Relaxed structures from a DFT study of the aqueous cleavage of the Si-N bond of Si(OSiH3)2(NH2)-NHSiH3 (a cluster model of silicon oxynitride) by HF with H3PO4; 3 further explicit waters, its parts already together

They can include metastable forms and fragments. Learned potentials proposed many of the starting structures.

The reactants' complex (1 F, 22 H, 2 N, 9 O, 1 P and 4 Si atoms, singlet), relaxed in B3LYP-D4 in a continuum of water:
39
pbc="F F F"
N 2.333 0.984 -0.98
Si 0.887 2.068 -1.15
O 0.922 2.962 0.182
Si 0.403 3.384 1.695
O -0.321 1.016 -1.218
Si -1.903 0.54 -1.211
N 1.006 3.011 -2.544
Si 0.522 2.65 -4.179
F 1.621 -1.676 -1.831
O -0.42 -0.284 1.903
P 0.884 -1.124 1.563
O 1.152 -2.075 2.805
O 2.03 -0.166 1.457
O 0.616 -1.988 0.332
O -0.395 -4.198 3.013
O -2.701 -1.606 1.906
O -1.49 -3.655 0.565
H 2.305 0.184 -1.633
H 3.228 1.47 -1.114
H -1.007 2.969 1.864
H 1.26 2.726 2.704
H 0.52 4.855 1.811
H -2.543 1.029 -2.455
H -2.587 1.119 -0.035
H -1.941 -0.935 -1.169
H 1.434 3.93 -2.409
H 0.205 1.205 -4.237
H 1.627 2.969 -5.116
H -0.673 3.432 -4.583
H 1.196 -1.8 -0.909
H -1.288 -0.797 1.927
H 0.542 -2.874 2.896
H 2.333 0.548 -0.011
H -1.071 -4.092 3.7
H -0.887 -4.172 2.158
H -2.444 -2.413 1.401
H -2.929 -1.924 2.793
H -1.717 -4.182 -0.215
H -0.71 -3.092 0.324

The products' complex (1 F, 22 H, 2 N, 9 O, 1 P and 4 Si atoms, singlet), relaxed in B3LYP-D4 in a continuum of water:
39
pbc="F F F"
N -1.774 0.174 1.506
Si -1.376 1.949 0.866
O -2.985 2.322 1.012
Si -3.908 3.651 0.701
O -0.832 1.27 -0.54
Si -0.112 1.801 -1.922
N 0.241 -2.743 -0.983
Si -1.405 -2.556 -1.735
F -0.983 3.544 0.35
O 1.77 0.478 2.626
P 1.912 -0.55 1.415
O 2.351 0.143 0.153
O 3.087 -1.458 1.995
O 0.632 -1.356 1.296
O 2.638 -1.56 -1.871
O 3.944 -3.064 0.046
O -0.342 2.094 2.186
H -2.132 0.174 2.466
H -0.938 -0.441 1.479
H -3.512 4.794 1.559
H -3.811 4.048 -0.725
H -5.311 3.282 1.006
H -1.067 2.605 -2.726
H 1.09 2.62 -1.637
H 0.286 0.607 -2.702
H 1.025 -2.368 -1.565
H -1.361 -3.267 -3.027
H -1.628 -1.111 -1.892
H -2.351 -3.173 -0.786
H -2.492 -0.269 0.926
H 0.979 1.075 2.521
H 2.548 -0.819 -1.208
H 4.907 -3.073 -0.064
H 2.979 -1.169 -2.688
H 3.594 -2.6 -0.752
H 0.341 -2.218 -0.057
H 0.471 -3.726 -0.789
H 0.063 2.972 2.262
H 3.463 -2.08 1.301

An intermediate (1 F, 22 H, 2 N, 9 O, 1 P and 4 Si atoms, singlet), relaxed in B3LYP-D4 in a continuum of water:
39
pbc="F F F"
N -1.049 1.376 -1.169
Si 0.071 0.722 0.248
O -1.21 0.68 1.253
Si -2.143 0.992 2.56
O 1.038 2.033 0.195
Si 1.739 3.368 -0.446
N 1.217 -0.057 1.641
Si 2.875 -0.574 1.142
F -0.059 -0.782 -4.593
O 0.336 -2.137 -2.682
P -0.252 -1.864 -1.315
O -1.733 -1.637 -1.232
O 0.229 -3.071 -0.408
O 0.489 -0.593 -0.699
O 0.576 1.673 -3.567
O -0.363 -2.503 2.105
O -2.874 -2.067 1.21
H -0.52 1.536 -2.048
H -1.524 2.25 -0.926
H -3.567 0.987 2.156
H -1.914 -0.028 3.61
H -1.79 2.329 3.099
H 0.721 4.195 -1.14
H 2.786 2.96 -1.413
H 2.348 4.147 0.656
H 0.708 -0.884 2.009
H 3.756 -0.417 2.32
H 3.333 0.288 0.038
H 2.792 -1.988 0.737
H -1.78 0.687 -1.38
H 0.096 -1.38 -3.747
H -2.528 -1.905 0.295
H 1.271 0.606 2.423
H 1.526 1.626 -3.378
H 0.371 0.816 -3.999
H -0.281 -3.187 2.786
H -1.336 -2.376 1.946
H -3.399 -2.879 1.139
H 0.044 -2.941 0.572

An intermediate (1 F, 22 H, 2 N, 9 O, 1 P and 4 Si atoms, singlet), relaxed in B3LYP-D4 in a continuum of water:
39
pbc="F F F"
N 0.79 -0.848 -1.834
Si 0.99 -0.514 0.061
O 0.731 -2.218 0.397
Si 1.779 -3.49 0.367
O 1.232 1.165 -0.279
Si 2.584 2.067 -0.503
N 1.21 -0.16 1.97
Si -0.03 0.858 2.813
F 2.672 -0.81 -0.057
O -2.278 -1.34 -1.409
P -2.072 -0.98 0.11
O -1.843 -2.379 0.809
O -3.22 -0.252 0.71
O -0.741 -0.197 0.227
O -1.018 2.511 -1.268
O -3.065 2.48 0.599
O -2.055 0.702 -2.96
H 1.701 -0.964 -2.289
H 0.322 -0.069 -2.307
H 2.436 -3.625 -0.957
H 0.972 -4.708 0.628
H 2.817 -3.371 1.42
H 2.149 3.47 -0.706
H 3.472 2.013 0.688
H 3.354 1.631 -1.696
H -0.864 -2.584 0.751
H 0.575 1.232 4.112
H -1.219 0.019 3.035
H -0.301 2.061 2.013
H 2.141 0.252 2.105
H -2.244 -0.536 -2.044
H -1.686 1.418 -2.366
H 0.244 -1.688 -2.045
H -0.268 2.023 -0.861
H -3.149 1.5 0.7
H -2.785 2.798 1.47
H 1.269 -1.065 2.453
H -2.896 1.046 -3.296
H -1.709 2.552 -0.564

An intermediate (1 F, 22 H, 2 N, 9 O, 1 P and 4 Si atoms, singlet), relaxed in B3LYP-D4 in a continuum of water:
39
pbc="F F F"
N -1.054 -0.99 2.735
Si -0.734 -0.131 0.963
O -0.115 -1.598 0.469
Si -0.392 -2.71 -0.719
O 0.409 0.809 1.697
Si 0.657 2.361 2.168
N -2.398 0.287 0.873
Si -3.187 1.186 -0.383
F 3.806 1.947 -0.312
O 1.516 2.122 -1.039
P 0.65 1.021 -1.582
O -0.005 1.505 -2.92
O 1.467 -0.265 -1.947
O -0.51 0.627 -0.648
O 3.498 -0.812 -0.51
O 2.41 -2.043 1.67
O -1.647 -0.153 -4.075
H -0.181 -1.37 3.112
H -1.413 -0.338 3.439
H 0.908 -3.282 -1.133
H -1.085 -2.102 -1.876
H -1.244 -3.791 -0.166
H 2.101 2.669 2.082
H -0.123 3.308 1.337
H 0.221 2.511 3.581
H -3.01 0.016 1.64
H -2.622 2.54 -0.594
H -3.215 0.484 -1.69
H -4.598 1.346 0.063
H 2.838 2.022 -0.619
H 2.475 -1.535 2.493
H 2.273 -0.506 -1.346
H -2.49 -0.116 -3.593
H 3.186 -1.224 0.336
H -1.713 -1.774 2.688
H 1.488 -1.912 1.365
H 3.803 0.087 -0.277
H -0.648 0.857 -3.362
H -1.321 -1.055 -3.922

An intermediate (1 F, 22 H, 2 N, 9 O, 1 P and 4 Si atoms, singlet), relaxed in B3LYP-D4 in a continuum of water:
39
pbc="F F F"
N 0.737 -0.565 -2.027
Si 1.696 -0.095 -0.44
O 1.518 -1.598 0.163
Si 0.883 -3.059 0.555
O 0.686 1.158 -0.189
Si 0.149 2.704 -0.231
N 2.712 0.373 1.147
Si 3.974 -0.79 1.703
F 3.026 0.186 -1.346
O -1.911 -0.788 -1.059
P -2.274 -0.566 0.388
O -3.673 -1.333 0.677
O -2.579 0.973 0.657
O -1.335 -1.031 1.453
O 0.468 0.319 2.91
O -3.941 2.266 -1.203
O -2.494 0.911 -3.066
H 1.096 -1.402 -2.494
H 0.738 0.186 -2.724
H 1.919 -4.07 0.223
H -0.331 -3.35 -0.236
H 0.605 -3.131 2.004
H -0.884 2.851 -1.28
H -0.403 3.079 1.089
H 1.291 3.598 -0.552
H -4.323 -1.233 -0.038
H 4.957 -0.029 2.504
H 4.62 -1.392 0.521
H 3.299 -1.806 2.532
H 1.982 0.45 1.893
H -2.247 0.273 -2.346
H -1.687 1.421 -3.234
H -0.257 -0.735 -1.768
H -0.21 -0.164 2.366
H -3.128 1.446 -0.041
H -4.873 2.003 -1.258
H 3.104 1.317 1.043
H 0.596 -0.231 3.696
H -3.504 1.854 -1.992

An intermediate (1 F, 22 H, 2 N, 9 O, 1 P and 4 Si atoms, singlet), relaxed in B3LYP-D4 in a continuum of water:
39
pbc="F F F"
N 1.637 -2.932 0.568
Si 1.285 -1.082 0.098
O 2.423 -0.484 1.221
Si 3.993 -0.579 1.662
O -0.008 -1.021 1.25
Si 0.151 -0.762 2.88
N 0.863 0.697 -0.55
Si 1.807 2.093 0.102
F 2.435 -1.223 -1.141
O -2.121 -0.779 -1.67
P -2.862 -0.036 -0.566
O -2.662 -0.827 0.8
O -4.32 0.198 -0.794
O -2.073 1.324 -0.265
O -4.915 2.214 -2.532
O -2.367 3.099 -2.163
O 0.072 -1.76 -1.143
H 0.826 -3.528 0.377
H 1.862 -3.061 1.559
H 4.31 -1.947 2.149
H 4.221 0.392 2.759
H 4.905 -0.259 0.536
H 0.567 0.62 3.204
H 1.094 -1.73 3.491
H -1.197 -0.996 3.454
H -0.141 0.895 -0.39
H 3.237 1.872 -0.177
H 1.327 3.28 -0.641
H 1.508 2.233 1.535
H 2.421 -3.328 0.039
H -0.893 -1.323 -1.36
H 0.483 -1.979 -1.994
H -1.813 2.907 -2.935
H -4.769 1.439 -1.93
H -1.697 -1.01 0.973
H 0.957 0.69 -1.573
H -3.29 2.851 -2.432
H -5.119 1.828 -3.397
H -2.138 2.014 -1.004

An intermediate (1 F, 22 H, 2 N, 9 O, 1 P and 4 Si atoms, singlet), relaxed in B3LYP-D4 in a continuum of water:
39
pbc="F F F"
N 1.586 -2.886 0.685
Si 1.345 -1.185 -0.251
O 2.426 -0.381 0.836
Si 3.95 -0.47 1.407
O -0.004 -0.792 0.799
Si 0.092 -0.143 2.319
N 1.108 0.475 -1.266
Si 2.11 1.912 -0.851
F 2.641 -1.604 -1.285
O -1.932 -1.126 -2.356
P -2.684 -0.25 -1.302
O -2.496 -0.935 0.105
O -4.123 -0.07 -1.616
O -1.845 1.088 -1.264
O -5.282 1.9 -0.054
O -2.756 2.773 0.46
O 0.23 -1.993 -1.357
H 0.731 -3.447 0.632
H 1.81 -2.788 1.68
H 4.164 -1.751 2.133
H 4.157 0.655 2.352
H 4.968 -0.377 0.329
H 0.564 1.259 2.33
H 0.936 -0.967 3.218
H -1.297 -0.167 2.842
H 0.11 0.741 -1.219
H 3.536 1.554 -0.954
H 1.788 2.943 -1.867
H 1.728 2.395 0.485
H 2.334 -3.45 0.272
H -1.03 -1.493 -1.992
H 0.701 -2.452 -2.067
H -2.63 3.698 0.197
H -4.968 1.189 -0.662
H -1.522 -0.958 0.396
H 1.255 0.239 -2.254
H -3.724 2.589 0.333
H -5.818 2.489 -0.607
H -2.158 1.784 -0.583

An intermediate (1 F, 22 H, 2 N, 9 O, 1 P and 4 Si atoms, singlet), relaxed in B3LYP-D4 in a continuum of water:
39
pbc="F F F"
N -0.537 -0.428 -2.425
Si 0.903 -0.922 -1.208
O 1.644 0.506 -1.612
Si 3.053 1.249 -1.192
O 1.179 -2.245 -2.172
Si 2.295 -3.457 -2.193
N -0.212 -0.968 0.138
Si 0.061 -1.909 1.591
F 2.191 -1.36 -0.134
O 0.054 1.56 1.113
P -1.266 2.273 1.594
O -0.9 2.954 2.954
O -1.783 3.267 0.616
O -2.292 1.137 1.959
O -2.24 1.909 -1.736
O 0.487 1.392 4.512
O -3.198 -0.082 -0.149
H -0.161 -0.289 -3.367
H -1.029 0.444 -2.172
H 3.133 1.483 0.27
H 3.077 2.555 -1.892
H 4.224 0.448 -1.624
H 2.001 -4.292 -3.381
H 3.671 -2.916 -2.312
H 2.202 -4.299 -0.976
H -1.208 -0.901 -0.092
H -1.258 -2.043 2.256
H 0.984 -1.21 2.517
H 0.589 -3.266 1.314
H -2.698 0.644 1.166
H -0.053 0.626 0.727
H -0.38 2.362 3.595
H -1.251 -1.159 -2.506
H -2.757 2.404 -2.39
H -2.084 2.527 -0.981
H -0.04 1.011 5.234
H 0.759 0.628 3.976
H -3.005 0.601 -0.839
H -4.155 -0.234 -0.18
